DFT results

We ran PW6B95-D3(BJ)//ωB97X-D3(BJ) on the gas-phase reaction Ru(chd)(CO)2 + Si(NH2)(OSiH3)3 → RuH(NHSi(OSiH3)3)(chd)(CO)2 (second reactant: a molecular model of an amino group on oxide; surface modeled: silicon oxynitride; chd: 1,3-cyclohexadiene) (remark: not checked against measurements) and found that its H(TS) − H(separated reactants) at 298 K on the singlet (S = 0) surface is 65.9 kJ/mol.